Simulation summary

crystal & space group & case & functional & remark & result \\
\hline
2H-MoS$_{2}$ & #194 & $\mathrm{Sn_{Mo}}$ center, under the most favourable growth conditions for the dopant, Δμ_Sn = -0.52 eV and Δμ_Mo = -1.93 eV relative to the elemental phases & r²SCAN+rVV10 with HSE06 band edges & not checked against measurements & E$_{f}$(q = +1, E$_{F}$ = E$_{VBM}$) 3.85 eV; E$_{f}$(q = 0, E$_{F}$ = E$_{VBM}$) 3.84 eV; E$_{f}$(q = -1, E$_{F}$ = E$_{VBM}$) 4.25 eV; E$_{f}$(q = -2, E$_{F}$ = E$_{VBM}$) 5.21 eV; defect formation energy E^f for a mid-gap Fermi level 3.51 eV \\
romarchite (SnO) & - & $\mathrm{Cd_{Sn}}$ center, under the most favourable growth conditions for the dopant, Δμ_Cd = 0 eV and Δμ_Sn = 0 eV relative to the elemental phases & r²SCAN+rVV10 with HSE06 band edges & an unsure finite-size correction; not checked against measurements & E$_{f}$(q = -1, E$_{F}$ = E$_{VBM}$) 0.99 eV; E$_{f}$(q = -2, E$_{F}$ = E$_{VBM}$) 1.72 eV \\
h-BN & - & $\mathrm{O_{N}}$ center, under the most favourable growth conditions for the dopant, Δμ_O = -4.17 eV and Δμ_N = -2.61 eV relative to the elemental phases & r²SCAN+rVV10 with HSE06 band edges & not checked against measurements & E$_{f}$(q = +1, E$_{F}$ = E$_{VBM}$) -1.54 eV; E$_{f}$(q = -1, E$_{F}$ = E$_{VBM}$) 7.74 eV; defect formation energy E^f for a mid-gap Fermi level 1.21 eV \\
cubic Y2O3 & Ia-3 & W on Y's site, on the 8a site with 6 O neighbours at a mean 2.28 Å, with the pure elements as reservoirs & HSE06 hybrid DFT & a hybrid suits this metal reservoir poorly; not checked against measurements & E$_{f}$(q = -1, E$_{F}$ = E$_{VBM}$) 12.46 eV \\
tetragonal HfO$_{2}$ & - & $\mathrm{N_{O}}$ center, under the most favourable growth conditions for the dopant, Δμ_N = -1.03 eV and Δμ_O = -3.99 eV relative to the elemental phases & r²SCAN with HSE06 band edges & not checked against measurements & E$_{f}$(q = +4, E$_{F}$ = E$_{VBM}$) -5.82 eV; E$_{f}$(q = +3, E$_{F}$ = E$_{VBM}$) -4.03 eV; E$_{f}$(q = +2, E$_{F}$ = E$_{VBM}$) -2.10 eV; E$_{f}$(q = +1, E$_{F}$ = E$_{VBM}$) -0.09 eV; E$_{f}$(q = 0, E$_{F}$ = E$_{VBM}$) 2.71 eV; E$_{f}$(q = -1, E$_{F}$ = E$_{VBM}$) 4.41 eV \\
ordered Ge$_{0.25}$Si$_{0.75}$ & #115 & $\mathrm{Fe_{Si}}$ center, ordered alloy, Wyckoff position 2g with 2 Si and 2 Ge neighbors at an average distance of 2.38 Å, most favorable growth conditions for this defect, Δμ_Fe = -0.84 eV, Δμ_Si = 0 eV & r²SCAN with HSE06 band edges & not checked against measurements & E$_{f}$(q = 0, E$_{F}$ = E$_{VBM}$) 3.26 eV; E$_{f}$(q = -1, E$_{F}$ = E$_{VBM}$) 3.78 eV; defect formation energy E^f for a mid-gap Fermi level 3.26 eV \\
InSb-I & - & $\mathrm{S_{Sb}}$ center, under the most favourable growth conditions for the dopant, Δμ_S = -1.04 eV and Δμ_Sb = -0.03 eV relative to the elemental phases & r²SCAN+rVV10 with HSE06 band edges & an unsure finite-size correction; not checked against measurements & E$_{f}$(q = +1, E$_{F}$ = E$_{VBM}$) 0.23 eV; defect formation energy E^f for a mid-gap Fermi level 0.41 eV \\
diamond cubic Si & - & $\mathrm{B_{i}}$ center, under the most favourable growth conditions for the dopant, Δμ_B = -0.06 eV relative to the elemental phase & r²SCAN with HSE06 band edges & a lower state may be missing; the guest may have taken a host atom's site; not checked against measurements & E$_{f}$(q = +1, E$_{F}$ = E$_{VBM}$) 2.97 eV; defect formation energy E^f for a mid-gap Fermi level 3.54 eV \\
ZrO2 & Pca21 & interstitial Ar, in the growth that favours it most, with chemical potentials relative to the elements of 0 eV for Ar & r²SCAN with HSE06 band edges & a lower state may be missing; not checked against measurements & E$_{f}$(q = +1, E$_{F}$ = E$_{VBM}$) 5.63 eV; E$_{f}$(q = 0, E$_{F}$ = E$_{VBM}$) 6.87 eV; E$_{f}$(q = -1, E$_{F}$ = E$_{VBM}$) 11.43 eV; E$_{f}$(q = -2, E$_{F}$ = E$_{VBM}$) 16.21 eV; defect formation energy E^f for a mid-gap Fermi level 6.87 eV \\
Si$_{2}$CN$_{4}$ & #41 & $\mathrm{B_{Si}}$ center, at chemical potentials of -2.75 eV (B) and -2.98 eV (Si) with respect to the elemental reference phases & r²SCAN with HSE06 band edges + a polaron self-interaction correction & the host itself is unstable; the chemical potentials are unsure; not checked against measurements & E$_{f}$(q = 0, E$_{F}$ = E$_{VBM}$) 2.35 eV \\
monoclinic Ga$_{2}$O$_{3}$ & - & $\mathrm{Si_{i}}$ center, under the most favourable growth conditions for the dopant, Δμ_Si = -2.33 eV relative to the elemental phase & r²SCAN with HSE06 band edges & a lower state may be missing; an unsure finite-size correction; not checked against measurements & E$_{f}$(q = +4, E$_{F}$ = E$_{VBM}$) -8.31 eV; defect formation energy E^f for a mid-gap Fermi level 0.08 eV \\
wurtzite CdSe & P63mc & Si on Se's site, with the pure elements as reservoirs & HSE06 hybrid DFT & not checked against measurements & E$_{f}$(q = -1, E$_{F}$ = E$_{VBM}$) 5.54 eV \\
rhombohedral Sb2Te3 & R-3m & interstitial Na, in the growth that favours it most, with chemical potentials relative to the elements of -1.68 eV for Na & r²SCAN+rVV10 with HSE06 band edges + a hydrogenic model with r²SCAN's band mass & an unsure finite-size correction; a lower state may be missing; not checked against measurements & E$_{f}$(q = 0, E$_{F}$ = E$_{VBM}$) 0.99 eV \\
ZrSiO4 & I41/amd & Gd on Zr's site, in the growth that favours it most, with chemical potentials relative to the elements of -8.32 eV for Gd and -9.29 eV for Zr & r²SCAN with HSE06 band edges + a polaron self-interaction correction & the guest's 4f shell is frozen; not checked against measurements & E$_{f}$(q = 0, E$_{F}$ = E$_{VBM}$) 2.32 eV \\
rhombohedral BaTiO3 & R3m & Sr on Ba's site, in the growth that favours it most, with chemical potentials relative to the elements of -5.08 eV for Sr and -4.86 eV for Ba & r²SCAN with HSE06 band edges & not checked against measurements & E$_{f}$(q = 0, E$_{F}$ = E$_{VBM}$) 0.11 eV; defect formation energy E^f for a mid-gap Fermi level 0.11 eV \\
α-quartz GeO2 & P3121 & P on Ge's site, with chemical potentials relative to the elements of 0 eV for P and 0 eV for Ge & r²SCAN with HSE06 band edges & not checked against measurements & E$_{f}$(q = +1, E$_{F}$ = E$_{VBM}$) -5.19 eV; E$_{f}$(q = -1, E$_{F}$ = E$_{VBM}$) 5.96 eV; defect formation energy E^f for a mid-gap Fermi level -2.45 eV \\
3C-SiC & - & $\mathrm{Sc_{C}}$ center, under the most favourable growth conditions for the dopant, Δμ_Sc = -1.22 eV and Δμ_C = -0.06 eV relative to the elemental phases & r²SCAN with HSE06 band edges & not converged with the cell's size; an unsure finite-size correction; not checked against measurements & E$_{f}$(q = +4, E$_{F}$ = E$_{VBM}$) 5.40 eV; E$_{f}$(q = +3, E$_{F}$ = E$_{VBM}$) 5.59 eV \\
α-AlF3 & R-3c & N on F's site, in the growth that favours it most, with chemical potentials relative to the elements of -1.03 eV for N and -4.43 eV for F & r²SCAN with HSE06 band edges & an unsure finite-size correction; not checked against measurements & E$_{f}$(q = +4, E$_{F}$ = E$_{VBM}$) -2.60 eV; E$_{f}$(q = +3, E$_{F}$ = E$_{VBM}$) -2.80 eV; E$_{f}$(q = -2, E$_{F}$ = E$_{VBM}$) 20.92 eV \\
cubic CdS & #216 & $\mathrm{Ag_{Cd}}$ center, under the most favourable growth conditions for the dopant, Δμ_Ag = -0.17 eV and Δμ_Cd = -1.58 eV relative to the elemental phases & r²SCAN with HSE06 band edges & not checked against measurements & E$_{f}$(q = +2, E$_{F}$ = E$_{VBM}$) 1.25 eV; E$_{f}$(q = -1, E$_{F}$ = E$_{VBM}$) 1.78 eV; defect formation energy E^f for a mid-gap Fermi level 0.73 eV \\
2H-MoSe2 & P63/mmc & O on Se's site, in the growth that favours it most, with chemical potentials relative to the elements of -3.24 eV for O and -1.13 eV for Se & r²SCAN+rVV10 with HSE06 band edges & not checked against measurements & E$_{f}$(q = 0, E$_{F}$ = E$_{VBM}$) 0.72 eV; defect formation energy E^f for a mid-gap Fermi level 0.72 eV \\
In3AlAs4 & P-43m & Ni on Al's site, an ordered alloy, in the growth that favours it most, with chemical potentials relative to the elements of -0.38 eV for Ni and -0.96 eV for Al & r²SCAN+rVV10 with HSE06 band edges & not checked against measurements & E$_{f}$(q = 0, E$_{F}$ = E$_{VBM}$) 1.64 eV; E$_{f}$(q = -1, E$_{F}$ = E$_{VBM}$) 2.20 eV; E$_{f}$(q = -2, E$_{F}$ = E$_{VBM}$) 3.50 eV; defect formation energy E^f for a mid-gap Fermi level 1.64 eV \\
cubic Sc$_{2}$O$_{3}$ & - & $\mathrm{As_{O}}$ center, under the most favourable growth conditions for the dopant, Δμ_As = 0 eV and Δμ_O = -4.31 eV relative to the elemental phases & r²SCAN with HSE06 band edges & not checked against measurements & E$_{f}$(q = +3, E$_{F}$ = E$_{VBM}$) -4.07 eV; E$_{f}$(q = +2, E$_{F}$ = E$_{VBM}$) -0.76 eV; E$_{f}$(q = +1, E$_{F}$ = E$_{VBM}$) 1.11 eV; E$_{f}$(q = 0, E$_{F}$ = E$_{VBM}$) 4.61 eV; E$_{f}$(q = -1, E$_{F}$ = E$_{VBM}$) 8.09 eV; defect formation energy E^f for a mid-gap Fermi level 3.96 eV \\
zinc blende Ge$_{0.5}$Si$_{0.5}$ & - & $\mathrm{F_{Ge}}$ center, under the most favourable growth conditions for the dopant, Δμ_F = -4.24 eV and Δμ_Ge = 0 eV relative to the elemental phases & r²SCAN with HSE06 band edges & not checked against measurements & E$_{f}$(q = +1, E$_{F}$ = E$_{VBM}$) 3.83 eV; E$_{f}$(q = 0, E$_{F}$ = E$_{VBM}$) 4.01 eV; E$_{f}$(q = -1, E$_{F}$ = E$_{VBM}$) 4.60 eV; E$_{f}$(q = -2, E$_{F}$ = E$_{VBM}$) 5.74 eV; E$_{f}$(q = -3, E$_{F}$ = E$_{VBM}$) 7.20 eV; defect formation energy E^f for a mid-gap Fermi level 4.01 eV \\
ferroelectric TaLiO$_{3}$ & - & $\mathrm{As_{O}}$ center, under the most favourable growth conditions for the dopant, Δμ_As = 0 eV and Δμ_O = -3.86 eV relative to the elemental phases & r²SCAN with HSE06 band edges & not checked against measurements & E$_{f}$(q = +3, E$_{F}$ = E$_{VBM}$) -6.96 eV; E$_{f}$(q = +2, E$_{F}$ = E$_{VBM}$) -2.62 eV; E$_{f}$(q = +1, E$_{F}$ = E$_{VBM}$) 0.71 eV; E$_{f}$(q = 0, E$_{F}$ = E$_{VBM}$) 4.67 eV; E$_{f}$(q = -1, E$_{F}$ = E$_{VBM}$) 8.59 eV \\
HfZrO4 & P21 & C on Hf's site, an ordered alloy, in the growth that favours it most, with chemical potentials relative to the elements of -1.89 eV for C and -9.21 eV for Hf & r²SCAN with HSE06 band edges & not checked against measurements & E$_{f}$(q = -3, E$_{F}$ = E$_{VBM}$) 14.89 eV; defect formation energy E^f for a mid-gap Fermi level 2.03 eV \\
MgO & Fm-3m & Na on Mg's site, in the growth that favours it most, with chemical potentials relative to the elements of -1.48 eV for Na and -4.85 eV for Mg & r²SCAN with HSE06 band edges & not checked against measurements & E$_{f}$(q = -1, E$_{F}$ = E$_{VBM}$) 2.60 eV; defect formation energy E^f for a mid-gap Fermi level -0.67 eV \\
ordered Sc$_{0.125}$Al$_{0.875}$N & #8 & $\mathrm{Ni_{Al}}$ center, ordered alloy, 2a site coordinated by 4 N at an average distance of 1.91 Å, under the growth conditions most favorable for this defect, Δμ_Ni = 0 eV and Δμ_Al = -2.23 eV relative to the elemental phases & r²SCAN with HSE06 band edges & the host itself is unstable; the chemical potentials are unsure; an unsure finite-size correction; not checked against measurements & E$_{f}$(q = +3, E$_{F}$ = E$_{VBM}$) 1.64 eV; E$_{f}$(q = -3, E$_{F}$ = E$_{VBM}$) 14.87 eV \\
low quartz (SiO$_{2}$) & - & $\mathrm{Fe_{Si}}$ center, under the most favourable growth conditions for the dopant, Δμ_Fe = -2.59 eV and Δμ_Si = -6.86 eV relative to the elemental phases & r²SCAN with HSE06 band edges & not checked against measurements & E$_{f}$(q = +2, E$_{F}$ = E$_{VBM}$) 1.15 eV; E$_{f}$(q = +1, E$_{F}$ = E$_{VBM}$) 0.97 eV; E$_{f}$(q = 0, E$_{F}$ = E$_{VBM}$) 2.15 eV; E$_{f}$(q = -1, E$_{F}$ = E$_{VBM}$) 5.07 eV; defect formation energy E^f for a mid-gap Fermi level 1.17 eV \\
YAl3N4 & Cm & Cr on Y's site, an ordered alloy, in the growth that favours it most, with chemical potentials relative to the elements of 0 eV for Cr and -2.17 eV for Y & r²SCAN with HSE06 band edges & the host itself is unstable; the chemical potentials are unsure; an unsure finite-size correction; not checked against measurements & E$_{f}$(q = +3, E$_{F}$ = E$_{VBM}$) -4.52 eV \\
cubic TiSrO$_{3}$ & #221 & $\mathrm{Al_{Ti}}$ center, under the most favourable growth conditions for the dopant, Δμ_Al = -6.88 eV and Δμ_Ti = -8.87 eV relative to the elemental phases & r²SCAN with HSE06 band edges & not checked against measurements & E$_{f}$(q = -1, E$_{F}$ = E$_{VBM}$) 1.57 eV; defect formation energy E^f for a mid-gap Fermi level -0.09 eV \\
tetragonal TiPbO$_{3}$ & #99 & $\mathrm{Si_{Pb}}$ center, each chemical potential set to the energy per atom of the pure element & HSE06 hybrid DFT & a lower state may be missing; not checked against measurements & E$_{f}$(q = +1, E$_{F}$ = E$_{VBM}$) -2.46 eV; E$_{f}$(q = 0, E$_{F}$ = E$_{VBM}$) 0.38 eV \\
zinc blende InAs & - & $\mathrm{Ta_{i}}$ center, under the most favourable growth conditions for the dopant, Δμ_Ta = -0.6 eV relative to the elemental phase & r²SCAN+rVV10 with HSE06 band edges & a lower state may be missing; not checked against measurements & E$_{f}$(q = +3, E$_{F}$ = E$_{VBM}$) 2.91 eV \\